{"formula": "In2UI4Cl2", "sg": "C2/m", "xc": "HSE06", "theoretical bandgap [eV]": 2.30}